Simulation summary

r²SCAN predicts that Ta$_5$Nb$_2$ (space group #139) ((001) biaxial strain, ε = -4.5%) has an atomic volume of 17.4 Å³/atom.